Compound  System  Functional  Remark  Electric quadrupole coupling constant C_Q of the O-17 nucleus [MHz]  Electric-field-gradient (EFG) asymmetry η
low-density non-crystalline InGaZnO4 (mass density 4.75 g/cm³)  O atom (bonded to 2 In, 1 Ga and 1 Zn; to 1 In, 1 Ga and 1 Zn without the defect; 2.73 Å from the defect) at an O vacancy (charge +2; the missing O was bonded to 2 In and 1 Ga; nearest metals In at 2.2 Å, Ga at 2.3 Å, Zn at 2.8 Å and In at 3.3 Å)  r2SCAN  such values missed their lab check; a learned potential made the glass; includes a lasting rearrangement of the glass  3.48  0.08